First-principles data

GW (G₀W₀@r2SCAN) gives MgCd2Zn3S6 [P31m] a calculated VBM–CBM gap of 3.28 eV.